First-principles data

DD-PBE0 on HSE06 geometries run on rutile GeO2 (P42/mnm), Ni on Ge's site, charge -1, spin 1/2, about D2h symmetry, nucleus: Ge with 6 O at 1.81 to 1.92 Å, 3.43 Å from the atom with the most spin, mean of 4 alike finished: quadrupole coupling eQVzz/h of ⁷³Ge = 30.9 MHz, net spin on the atom (in its Voronoi cell) = 0.002 electrons
PBEsol on HSE06 geometries run on zinc-blende SiGe (F-43m, no. 216), mercury-for-silicon substitution, an ordered alloy, charge +1, spin 3/2, about Td symmetry, nucleus: Si with 4 Ge at 2.40 Å, 7.87 Å from the atom with the most spin, mean of 12 alike (remark: the ground state is unsure; probably depends on the cell's size; sensitive to the k-mesh) finished: net spin on the atom (in its Voronoi cell) = 0.018 electrons
r2SCAN on HSE06 geometries run on wurtzite GaN (P6_3mc, no. 186), complex formed by an iron-for-gallium substitution and a beryllium interstitial defect, charge +1, spin 2, about Cs symmetry, nucleus: N with 1 Be at 1.65 Å, 3 Ga at 1.98 to 2.03 Å and 1 Fe at 2.19 Å, 2.19 Å from the atom with the most spin, mean of 2 alike finished: net spin on the atom (in its Voronoi cell) = 0.064 electrons
transition-state theory on r2SCAN+rVV10 with rev-vdW-DF2's prefactor run on single In adatom on θ-TaN(0001), with a full layer of NH in the places of the next N (remark: this method missed its lab check on barriers; the program warned about an electronic state; the slab's magnetism may be an artefact; an idealized termination) finished: rate per path of hopping in the easiest direction (25 °C) = 9.3e+09 s⁻¹, rate per path of hopping in the easiest direction (100 °C) = 2.7e+10 s⁻¹, rate per path of hopping in the easiest direction (250 °C) = 9.3e+10 s⁻¹
binary-encounter-Bethe (BEB) theory on G0W0 levels//ωB97X-D3(BJ) run on gaseous La(OH)(OiPr)2, name: hydroxodiisopropoxolanthanum (remark: not checked against measurements) finished: total electron-impact ionization cross section at 70 eV = 30.1 Å², total electron-impact ionization cross section at 100 eV = 29.5 Å², total electron-impact ionization cross section at 200 eV = 23.6 Å², total electron-impact ionization cross section at 500 eV = 14.0 Å², total electron-impact ionization cross section at 1000 eV = 8.49 Å²
r2SCAN ΔSCF on r2SCAN+rVV10 geometries run on bare Ru(0001), surface Ru atom (bonded to 9 Ru, and to Mo of the adsorbate; 0.1 Å below the adsorbate-free surface's top heavy atom) beside intact adsorbed Mo(NtBu)2(NMe2)2, coverage 0.63 per nm² (remark: its lab check passed, but had no case like this; partly dissociated, with a bond stretched by over 18%) finished: core-level Ru 3d5/2 binding energy (from the Fermi level, calibrated to one measured line) = 279.80 eV, core-level Ru 3d5/2 binding-energy shift (relative to the substrate's own line) = -0.20 eV, initial-state part of the Ru 3d5/2 shift (relative to the substrate's own line) = -0.28 eV, final-state (screening) part of the Ru 3d5/2 shift (relative to the substrate's own line) = 0.08 eV
PBE0-D3(BJ)/SMD//B3LYP-D4 run on aqueous oxidation of the Si-P bond of Si(OH)3-PH2 (a cluster model of phosphorus-doped silicon) by peracetic acid, 3 further explicit waters, etchant at 1 mol/L, multistep oxidation (remark: this method missed its lab check; in ωB97M-V/SMD it lies below a neighboring minimum, so is no barrier from that side) finished: Gibbs energy of the third transition state relative to the separated reactants (Si-P breaks and 4 H transfers, 25 °C) = -301.4 kJ/mol
PBEsol on HSE06 geometries run on HfZrO4 (Pc, no. 7), cobalt-for-hafnium substitution, polar orthorhombic phase, Hf and Zr in alternate (001) planes, charge 0, spin 5/2, about C1 symmetry, nucleus: Zr with 7 O at 2.05 to 2.29 Å, 3.65 Å from the atom with the most spin (remark: a lower, rearranged state exists) finished: net spin on the atom (in its Voronoi cell) = 0.012 electrons